Simulation summary

According to r2SCAN+rVV10, a free-standing (101) film of 8 cation layers cut from polar orthorhombic (Pca21) Hf0.5Zr0.5O2 (polar axis c, Hf and Zr in alternate planes, with 1 NH3 taken up on each face per 37 Å² cell) (remark: not checked against measurements; it may have no barrier to the lower form; only metastable) has a ⟨q_Bader⟩ of cations in cation layer 7 (numbered from the surface that P points to) of 2.66 e and a ⟨q_Bader⟩ of cations in cation layer 8 (numbered from the surface that P points to) of 2.62 e. At the r2SCAN+rVV10 level, an unsupported w-GaN(0001) film (P6_3mc, 7 cation layers) (2×2 lateral cell of 35 Å², positive face decorated with OH⁻ and negative face with H⁺, 3 per face per cell) (remark: not checked against measurements) shows a ⟨q_Bader⟩ of cations in cation layer 7 (numbered from the surface that P points to) of 1.63 e. At the r2SCAN+rVV10 level, an unsupported (001) slab of rutile SnO2 (space group P42/mnm) containing 10 cation layers (each surface carrying 1 added HF per 23 Å²) (remark: not checked against measurements; sensitive to the arrangement of H) shows a mean Bader charge of the cations in cation layer 7 from the higher-vacuum-level face of 2.60 e, a mean Bader charge of the cations in cation layer 8 from the higher-vacuum-level face of 2.60 e, a mean Bader charge of the cations in cation layer 9 from the higher-vacuum-level face of 2.60 e and a mean Bader charge of the cations in cation layer 10 from the higher-vacuum-level face of 2.56 e.